DFT results

Compound	Symmetry	Case	Functional	Remark	Interaction energy of the pair (negative for attraction) [eV]
rhombohedral N₉W₈Zn	#160	near pair	DFT-HSE06	doubtful: it includes the strain energy of another functional's geometry	0.683
Ti11PbAl4O2	P4mm	middle pair	DFT-r2SCAN	-	0.023
tetragonal BaO₈Sr₅Ti	#123	middle impurity pair	MACE-MPA-0 (machine-learned potential)	-	-0.009
triclinic Ag₄B₂In₂PSe₇	#1	near pair	DFT-r2SCAN	-	0.013
triclinic NiSb₇Te₆	#1	middle impurity pair	DFT-PBEsol	doubtful	-0.436
Ta9MoNb2C6	Cm	close pair	CHGNet 0.3.0 (machine-learned potential)	-	0.019
monoclinic Co₂TiV₁₃	#8	near pair	DFT-PBEsol	doubtful: the cells may differ in a second way, such as a distortion that only some of them made, so their differences needn't come from the stated change	-0.313
triclinic Al₂Ga₆P₂Sb₅Si	#1	near pair	r2SCAN+rVV10	doubtful: the reference from which the result counts may be unsound	0.186
monoclinic MnRu₇Si₄	#9	dopants far apart	PET-OMat-S (machine-learned potential)	-	-0.020
trigonal AsCd₆S₂Se₅Zn₂	#156	dopants far apart	SevenNet-0+D3(BJ) (machine-learned potential)	-	0.152
orthorhombic CoGa₂TaZr₅	#40	dopants far apart	r2SCAN+SOC	doubtful: it includes the strain energy of another functional's geometry	0.014
triclinic AlCu₂Mg₉Pd₄	#1	dopants far apart	DFT (LDA)	doubtful: it includes the strain energy of another functional's geometry	0.091
monoclinic Hf₉S₁₆Se₂	#12	near pair	rVV10	-	0.015
triclinic Ag₃Al₇GeY₃	#1	dopants far apart	PET-MAD-S 1.6 (machine-learned potential)	-	0.223
orthorhombic In₄NO₇Sr₂	#28	middle impurity pair	DFT-PBEsol	doubtful: a label or description may not fit the structure that was computed	-0.024
tetragonal BiMg₇Te₈	#115	dopants far apart	WC	doubtful: it includes the strain energy of another functional's geometry	-0.352